Calculated properties

MgScInS4 [Imma] by r2SCAN → volume 21.9 Å³/atom
tetragonal CuPdOSe [P4/nmm, #129] by r2SCAN → volume 15.4 Å³/atom
cubic MnRuIrGe [F-43m, #216] by r2SCAN → volume 13.7 Å³/atom
rhombohedral Ra2PrBiO6 [R-3, #148] by r2SCAN → volume 17.5 Å³/atom